Simulation summary

- F6NaRu (R-3, #148): r2SCAN meta-GGA (remark: without LO-TO splitting) maximum zone-center phonon frequency (no LO-TO splitting) 660 cm-1
- FeIrTaZn (F-43m, #216): DFT (PBEsol) (remark: without LO-TO splitting) maximum zone-center phonon frequency (no LO-TO splitting) 236 cm-1